- Y4Te3Se2S2 (C2/m, monoclinic): r2SCAN+rVV10 mean atomic volume 28.6 Å^3/atom
- Ag7Zn2Al2 (Imm2, orthorhombic): DFT-r2SCAN mean atomic volume 16.5 Å^3/atom